First-principles data

Compound & Symmetry & Theory & Mean electron mass [m_e] \\
\hline
AgZn2GaTe4 & I-42m & r²SCAN+rVV10 & 0.11 \\
brucite Mg(OH)2 & P-3m1 & r²SCAN+rVV10 & 0.46 \\
Hg2AgAsCl2 & I-42d, No. 122 & r2SCAN meta-GGA & 0.21 \\
BiSbOS2 & P4/nmm, No. 129 & r²SCAN+rVV10 & 0.17 \\
ZrSe3 & P21/m & r²SCAN, without spin-orbit coupling & 0.32 \\
barium calcium tungstate (Ba2CaWO6) & Fm-3m, No. 225 & r2SCAN meta-GGA & 0.88 \\
ZrCdTl2S4 & C2/c, No. 15 & r2SCAN meta-GGA & 0.59 \\
Cs2AgAuBr6 & I4/mmm & r²SCAN+rVV10 & 0.37 \\
TaCr4N5 & P-6m2, No. 187 & r2SCAN meta-GGA & 1.39 \\
Ga2LiSbO6 & Pmn21, No. 31 & r2SCAN meta-GGA & 0.33 \\
CdZnV4O12 & P-1 & r2SCAN meta-GGA & 2.86 \\
KSbS2 & C2/c, No. 15 & DFT (PBE) & 0.67 \\